First-principles data

| Crystal | Symmetry | Case | Functional | Remark | Result |
|---|---|---|---|---|---|
| LaScIn intermetallic | #129 | Zn dopant on an In site, on 1 of 8 sublattice sites | PBEsol | - | substitutional energy 0.65 eV |
| Zn2Cr3O8 | C2/m | (100) surface, 4.7 Å film | PBEsol | - | calculated band-gap energy 0.00 eV |
| Fe6Si | R-3m | Cr substituting for Fe (next to 8 Fe), 1 in 24 | r²SCAN+rVV10 | doubtful: it includes the strain energy of another functional's geometry | substitutional energy 0.72 eV |
| MnCo2 intermetallic | #227 | Fe dopant on a Mn site, on 1 of 8 sublattice sites | PBEsol | - | average DOS within approximately ±0.4 eV of the Fermi level 1.123 states/eV per atom; spin polarization near the Fermi level -40.93 %; total magnetization of the cell 52.19 μB; largest atomic spin magnetic moment 3.367 μB |
| europium palladium phosphide EuPdP | #194 | (11-20) slab, 8.2 Å thin film | r2SCAN | - | specific surface energy 1.29 J/m^2 |
| Cd3 Mg1 S1 Se1 Te2 | #8 | - | r2SCAN | - | mass density 5.001 g cm⁻³; average nearest-neighbour interatomic distance 2.630 angstrom; unit-cell edge length a 14.61 angstrom; b-axis length 4.412 angstrom; c lattice constant 7.630 angstrom; β (conventional cell) 100.7 deg |
| CsK2CoO2 | I4/mmm | - | PBEsol | - | largest atomic spin magnetic moment 1.642 μB |
| Co5PdNi6 | Cmmm | neutral Co vacancy (site 2 of 3), 36-atom cell, from the pure elements | PBEsol | - | formation energy E_f 1.72 eV |
| SrHf3N4 | P63/mmc | neutral Sr interstitial, 48-atom cell, from the pure elements | r²SCAN+SOC | doubtful: it includes the strain energy of another functional's geometry | formation energy E_f 9.96 eV |
| chromium aluminum selenide CrAlSe3 | #36 | two-dimensional crystal, 2-layer | r2SCAN | - | largest atomic spin magnetic moment 3.054 μB |
| CaCu2Al intermetallic | #194 | neutral Cu-on-Al antisite, pure-element reservoirs, 32-atom supercell | r2SCAN | doubtful | formation energy E_f 0.89 eV |
| Ti2Ta4Nb intermetallic | #2 | - | PBEsol | - | θ_D^el 252.4 K |
| Cd1 Hg1 S1 Te1 | #160 | neutral Te-site vacancy, periodic cell with 28 atoms | r2SCAN | - | mean radial shift ⟨Δr⟩ of the defect's first neighbours (negative if inward) -0.455 angstrom; max. displacement of host atoms 2.741 angstrom |
| scandium niobium germanide ScNbGe | #129 | (001) slab, 14.8 Å thin film | r2SCAN | - | average nearest-neighbour interatomic distance 2.793 angstrom; slab thickness between the outermost nuclei 12.38 angstrom; minimum distance between any two atoms 2.774 angstrom |
| niobium tungsten silicide Nb2WSi2 | #127 | (100) slab, 9.8 Å thin film | r2SCAN | - | specific surface energy 2.52 J/m^2 |
| NbZn15Se16 | I-43m | - | BEEF-vdW | doubtful | largest atomic spin magnetic moment 0.750 μB |
| K2Ti2O5 | C2/m | (010) surface, 5.7 Å film | r2SCAN | - | electron affinity 1.58 eV |
| tungsten boride WB | #15 | Pt dopant on a W site, on 1 of 14 sublattice sites | SOGGA | - | average DOS within approximately ±0.4 eV of the Fermi level 0.379 states/eV per atom |
| Rb2NaHgF6 | I4/m | - | PET-MAD-S 1.6 (machine-learned potential) | - | G_H 17.45 GPa; Hill-averaged Young's modulus 45.94 GPa; elastic modulus C11 64.20 GPa; elastic modulus C12 32.25 GPa; elastic modulus C13 27.61 GPa; elastic modulus C33 71.05 GPa |
| TaNb2WS8 | Imm2 | neutral W-on-Nb antisite, 24-atom cell | r²SCAN+D3(BJ) | - | mean radial shift ⟨Δr⟩ of the defect's first neighbours (negative if inward) -0.042 angstrom; max. displacement of host atoms 0.067 angstrom |
| HfZrBi intermetallic | #62 | - | BLYP | doubtful: it includes the strain energy of another functional's geometry | ΔH_f -0.05 eV per atom |
| Ti6Ir7Al16 intermetallic | #225 | - | HSE06 | doubtful | average DOS within approximately ±0.4 eV of the Fermi level 0.405 states/eV per atom |
| indium gallium yttrium nitride InGa2Y3N6 | #38 | - | PET-OMat-S (machine-learned potential) | - | atomic volume 15.2 Å^3/atom |
| NbSi | P213 | neutral H interstitial, 32-atom cell, Si-rich | SCAN | doubtful: it includes the strain energy of another functional's geometry | formation energy E_f -0.33 eV |